First-principles data

With PET-OMAD-S (machine-learned potential), we obtain for NbRuIrCu (Pmmm) (+1.2% biaxial strain in the (001) plane) a strain energy E_s of 4.454 meV atom⁻¹ and a direction-averaged in-plane stress σ_ip (positive for tension) of 4.069 GPa. Calculations on GaAl3AsSb3 (P3m1) (+2% biaxial strain in the (10-10) plane) with PET-OMAD-S (machine-learned potential) yield a strain energy E_s of 7.258 meV atom⁻¹ and a direction-averaged in-plane stress σ_ip (positive for tension) of 2.052 GPa. With PET-OMat-S (machine-learned potential), we obtain for Ti₂CuAl₃ (P6₃/mmc) (+3.6% shear strain between [11-20] and [0001]) a strain energy E_s of 4.882 meV atom⁻¹ and a shearing stress of 2.827 GPa. Calculations on Nb4Al3 (I4/mmm) (-1.5% biaxial strain in the (001) plane) with PET-OMat-S (machine-learned potential) yield a strain energy E_s of 5.571 meV atom⁻¹ and a direction-averaged in-plane stress σ_ip (positive for tension) of -3.409 GPa. With MACE-MPA-0 (machine-learned potential), we obtain for Y₅NiSe₄ (I4/m) (+2.4% biaxial strain in the (001) plane) a strain energy E_s of 11.58 meV atom⁻¹ and a direction-averaged in-plane stress σ_ip (positive for tension) of 2.942 GPa. Calculations on Hg₂Zn₃S₅ (R3m) (-3% uniaxial strain along [1-100]) with Stillinger-Weber (force field) yield a strain energy E_s of 4.926 meV atom⁻¹ and a uniaxial stress (+ tensile, − compressive) of -2.193 GPa. With MACE-MPA-0+D3(BJ) (machine-learned potential), we obtain for SrWO₄ (P2/c) (+1.5% uniaxial strain along [001]) a strain energy E_s of 1.219 meV atom⁻¹ and a uniaxial stress (+ tensile, − compressive) of 1.843 GPa. With MACE-MPA-0 (machine-learned potential), we obtain for TaRh₃Co₃Al (Amm2) (+2.25% shear strain between [001] and [010]) a strain energy E_s of 1.704 meV atom⁻¹ and a shearing stress of 1.808 GPa. Calculations on C₁₆H₁₀HgN₄S₄ (C2) (-2.4% biaxial strain in the (001) plane, other dimensions held) with r²SCAN+D3(BJ) yield a strain energy E_s of 1.319 meV atom⁻¹ and a direction-averaged in-plane stress σ_ip (positive for tension) of -0.792 GPa. With PET-OMat-S (machine-learned potential), we obtain for Bi₂WO₆ (Aea2) (-3% biaxial strain in the (001) plane) a strain energy E_s of 16.20 meV atom⁻¹ and a direction-averaged in-plane stress σ_ip (positive for tension) of -6.295 GPa. With DFT-PBEsol, we obtain for In₂Ga₅P₆Sb (R3m) (+2.25% biaxial strain in the (0001) plane, other dimensions held) a strain energy E_s of 11.08 meV atom⁻¹ and a direction-averaged in-plane stress σ_ip (positive for tension) of 3.463 GPa. Calculations on MgAl2O4 spinel (Fd-3m) (-0.5% biaxial strain in the (110) plane) with DFT (r2SCAN) yield a strain energy E_s of 0.709 meV atom⁻¹ and a direction-averaged in-plane stress σ_ip (positive for tension) of -2.144 GPa. With DFT-PBEsol, we obtain for Na2ScInCl6 (R3) (+2.25% uniaxial strain along [1-100]) a strain energy E_s of 0.581 meV atom⁻¹ and a uniaxial stress (+ tensile, − compressive) of 0.363 GPa. Calculations on SnPtSSe₃ (P3m1) (+1.5% shear strain between [0001] and [11-20]) with r²SCAN+D3(BJ) yield a strain energy E_s of 0.197 meV atom⁻¹ and a shearing stress of 0.182 GPa. Calculations on MnCo₃Ga₂ (P-3m1) (-1.2% uniaxial strain along [1-100]) with MACE-MPA-0 (machine-learned potential) yield a strain energy E_s of 1.323 meV atom⁻¹ and a uniaxial stress (+ tensile, − compressive) of -3.001 GPa. Calculations on stannite Cu₂CdSiTe₄ (-2.4% biaxial strain in the (110) plane) with DFT-PBEsol yield a strain energy E_s of 10.00 meV atom⁻¹ and a direction-averaged in-plane stress σ_ip (positive for tension) of -2.419 GPa. Calculations on InCrO₂ (C2/m) (+1.5% biaxial strain in the (010) plane) with PET-OMat-S (machine-learned potential) yield a strain energy E_s of 5.447 meV atom⁻¹ and a direction-averaged in-plane stress σ_ip (positive for tension) of 4.165 GPa. With DFT-PBEsol, we obtain for TlC4O2F2 (P-1) (-0.75% uniaxial strain along [010]) a strain energy E_s of 0.055 meV atom⁻¹ and a uniaxial stress (+ tensile, − compressive) of -0.087 GPa. Calculations on Nb₄O₅ (P4₂/nmc) (+2.4% biaxial strain in the (100) plane) with DFT (r2SCAN) (remark: doubtful: two programs disagree under PBEsol) yield a strain energy E_s of 15.87 meV atom⁻¹. Calculations on KSbF₆ (Fm-3m) (+1.5% uniaxial strain along [001], other dimensions held) with DFT-PBEsol yield a strain energy E_s of 0.110 meV atom⁻¹ and a uniaxial stress (+ tensile, − compressive) of 0.538 GPa. With r²SCAN+D3(BJ), we obtain for Te₂Se (P6₃mc) (+1.5% uniaxial strain along [0001]) a strain energy E_s of 0.498 meV atom⁻¹ and a uniaxial stress (+ tensile, − compressive) of 0.377 GPa. Calculations on Tl2WBr6 (Fm-3m) (-2% biaxial strain in the (111) plane) with PET-OMat-S (machine-learned potential) yield a strain energy E_s of 2.295 meV atom⁻¹ and a direction-averaged in-plane stress σ_ip (positive for tension) of -0.572 GPa. Calculations on Li2MgBr4 (Cmmm) (+1.6% uniaxial strain along [010], other dimensions held) with DFT (LDA) yield a strain energy E_s of 0.696 meV atom⁻¹ and a uniaxial stress (+ tensile, − compressive) of 0.710 GPa. Calculations on MgCd₃O₄ (Pmmm) (+3% biaxial strain in the (001) plane) with PET-OMat-S (machine-learned potential) yield a strain energy E_s of 14.13 meV atom⁻¹ and a direction-averaged in-plane stress σ_ip (positive for tension) of 5.842 GPa.